compound	system	theory	remark	result
hydroxylated α-Al₂O₃(0001) surface with 15.3 bridging OH groups per nm²	O atom (in CH3AlClO3; bonded to O and Al; accepting an H bond from O) of the adsorbed product of the step O-AlMeCl* + O3 → O-AlCl(OOOMe)* (earlier: AlMe2Cl monomer binds at O-H and loses Me as CH4), coverage 0.73 per nm²	PBEsol ΔSCF on r2SCAN+rVV10 geometries	not checked against measurements; the product may have lower forms; less sure, as electrons probably drifted into a level that the hole pulls down	O 1s core-level shift with respect to O bound to another O in gaseous O₃ -5.60 eV
a-SiO₂/a-InGaZnO₄ stack (model 2)	O atom (bonded to 2 Si at 1.63 to 1.64 Å with an angle of 126°; 2.7 Å from the defect's centre; 1.1 Å into the amorphous SiO2 from the interface) at an O vacancy with added N (charge -1; 1.7 Å into the amorphous SiO2 from the interface) in a stack	r2SCAN ΔSCF on HSE06 geometries	atoms' shifts narrowly missed their lab check; one small model of the interface; includes this model's interface dipole	ΔBE(O 1s) vs. the interior mean of defect-free amorphous InGaZnO₄ 0.78 eV
amorphous In-Ga oxide (In:Ga = 1:2)	O atom (neighbours In at 2.11 Å (which has 5 O), Ga at 2.14 Å (5 O), In at 2.18 Å (6 O), In at 2.19 Å (5 O)), defect-free, quenched sample 5	r2SCAN ΔSCF	not checked against measurements; a learned potential made the glass	O 1s chemical shift in binding energy, referenced to the average of all O sites in the defect-free film 0.04 eV